DFT results

| compound | symmetry | method | remark | ΔH_mix relative to LaNi₂As₂ (I4/mmm) and LaPd₂As₂ (I4/mmm) [meV/atom] |
|---|---|---|---|---|
| La₂Ni₃PdAs₄ | No. 21 | PBEsol | doubtful: the cell and its end members may not have kept one structure | 16.07 |